DFT results

CsInI3 (space group R-3) (+0.75% biaxial strain in the (0001) plane) was studied in hybrid DFT (HSE06), where its computed energy gap equals 0.0 eV.
Within DFT (PBEsol), CdHgZn6Te8 (space group Cm) (-3% uniaxial strain along [010]) is found to have a cell volume per atom of 29 Å³/atom.
NbWMn4 (space group P-3m1) (+1% biaxial strain in the (0001) plane) was studied in DFT (r2SCAN), where its E_strain equals 3.471 meV atom⁻¹ and its mean in-plane stress σ_∥ (positive = tensile) equals 4.592 GPa.
trigonal TaWMo₂C₄ (space group P3m1, No. 156) was studied in DFT (r2SCAN), where its a-axis lattice constant equals 2.945 Å, its unit cell dimension c equals 11.37 Å, its mass per unit volume equals 11.76 g/cm3, its mean nearest-neighbour (NN) spacing equals 2.199 Å, its shortest C nearest-neighbour distance equals 2.178 Å and its longest C–neighbour distance in the first coordination sphere equals 2.268 Å.
hexagonal Ir₃Fe (space group P6₃/mmc, No. 194) was studied in optPBE-vdW (remark: not the ground state), where its density of electronic states g(E) within roughly 0.2 eV on either side of the Fermi level equals 1.251 states/eV per atom, its electron spin polarization in an energy window around E_F equals 40.63 % and its max. atomic spin moment m_s equals 2.280 μ_B.
tetragonal Sc₂CS (space group P4̄m2, No. 115) was studied in PET-OMat-S (machine-learned potential), where its wavenumber of the lowest-lying optical phonon at the Brillouin zone centre (negative if imaginary) equals 162.2 cm-1.
Within HSEsol, cubic ordered PuSe₀.₂₅S₀.₇₅ (space group Pm3̄m, No. 221) (+1.6% biaxial strain in the (001) plane) is found to have a net magnetic moment μ of 2.9 μ_B/atom.
triclinic SrCaMoO₅ (space group P1, No. 1) was studied in DFT (PBEsol), where its enthalpy of formation equals -2.7 eV per atom.
hexagonal Pd₂Al₃ (space group P6₃/mmc, No. 194) was studied in DFT (PBEsol), where its density of electronic states g(E) within roughly 0.2 eV on either side of the Fermi level equals 0.409 states/eV per atom.
trigonal Sn₂PtS₃Se₃ (space group P3m1, No. 156) (+1.6% biaxial strain in the (0001) plane, other dimensions held) was studied in SCAN0, where its computed energy gap equals 1.8 eV.
Within DFT-LDA, trigonal NbSi₂C₃ (space group P3m1, No. 156) (at 3 GPa) is found to have a density of electronic states g(E) within roughly 0.4 eV on either side of the Fermi level of 0.237 states/eV per atom.
Within DFT-LDA, orthorhombic ScPt₂Ge (space group Cmcm, No. 63) (remark: doubtful: it includes the strain energy of another functional's geometry) is found to have an enthalpy of formation of -1.0 eV per atom.